Computed values

When the reaction Ir(CH2CHCHCH2)(Cp)* → Ir(CH2CHCHCH2)* + (Cp)* on Ir(211) is calculated with rev-vdW-DF2 (remark: DFT didn't follow the whole path), the abs(ν_imag) at the TS, rigid slab is 104 1/cm and the ΔZPE‡ (forward) is -0.02 eV.